Simulation summary

r2SCAN+rVV10 gives the etch step *Hf + *OH + HF(g) + HF(g) → *Hf-F + HF(g) + H2O(g) (HF turning OH into H2O, with a second HF as the proton's relay) on a-HfO2 with 6.7 OH/nm² (surface area of 1.19 nm² per cell) (remark: one patch of a glass that a learned potential made) a zero-point correction to the co-adsorption energy of both molecules before reaction of 0.16 eV and a zero-point correction to the reaction energy (from the separated reactants to the separated products) of 0.01 eV.
r2SCAN+rVV10 predicts that the etch step (*O)2SiF2 + HF(g) + NH3(g) → (*O)SiF3 + *OH + NH3(g) (HF breaking the Si-O back bond, with NH3 as the proton's relay; once the site has reacted with 1 HF) on silanol-terminated alpha-cristobalite SiO2 (101) surface, 4.9 OH nm⁻², all single silanols (surface area of 1.63 nm² per cell) (remark: a proton is already shared or passed in the adsorbed state) has a zero-point correction to the co-adsorption energy of both molecules before reaction of 0.26 eV.
r2SCAN+rVV10 gives the etch step *Al + *NH2 + HF(g) + NH3(g) → *Al-F + NH3(g) + NH3(g) (HF turning NH2 into NH3, with NH3 as the proton's relay) on AlN(10-10) with all top-layer Al and N atoms singly terminated by NH2 and H, respectively (simulation cell of 0.93 nm²) a zero-point correction to the co-adsorption energy of both molecules before reaction of 0.14 eV and a zero-point correction to the reaction energy (from the separated reactants to the separated products) of 0.04 eV.
r2SCAN+rVV10 predicts that the etch step (*Ge)(*GeH)(*Si)Si(OH) + H2O(g) + H2O(g) → (*Ge)(*Si)Si(OH)2 + *GeH2 + H2O(g) (H2O breaking the Si-Ge dimer bond, with a second H2O as the proton's relay) on (100) surface of Si0.5Ge0.5 in the 2×1 reconstruction with one H at each end of every dimer (central Si, starting bonds to O/Si/Ge/Ge = 1.66/2.36/2.40/2.46 Å, dissociation of the 2.46 Å bond, 1.22 nm² per cell) (remark: one random arrangement of the alloy) has a zero-point correction to the co-adsorption energy of both molecules before reaction of 0.20 eV and a zero-point correction to the reaction energy (from the separated reactants to the separated products) of 0.00 eV.
r2SCAN+rVV10 predicts that the etch step (*Si)3Si(OH) + H2O(g) + NH3(g) → (*Si)2Si(OH)2 + *SiH + NH3(g) (H2O breaking the Si-Si back bond, with NH3 as the proton's relay) on H-terminated Si(111) (one H per surface Si atom) (simulation cell of 1.15 nm²) has a zero-point correction to the co-adsorption energy of both molecules before reaction of 0.18 eV and a zero-point correction to the reaction energy (from the separated reactants to the separated products) of 0.03 eV.
r2SCAN+rVV10 predicts that the etch step (*N)2(*NH)SiCl + HF(g) + HF(g) → (*N)(*NH)SiClF + *NH + HF(g) (HF breaking the Si-N back bond (to *N), with a second HF as the proton's relay) on β-Si3N4(0001) (Cl: 6.0 nm⁻², NH: 6.0 nm⁻²) (simulation cell of 1.50 nm²) has a zero-point correction to the co-adsorption energy of both molecules before reaction of 0.12 eV and a zero-point correction to the reaction energy (from the separated reactants to the separated products) of 0.11 eV.